Calculated properties

crystal  symmetry  theory  remark  top zone-centre optical mode [cm⁻¹]
MgZnGe2As4  Pc  PET-OMat-S (machine-learned potential)  without LO-TO splitting  292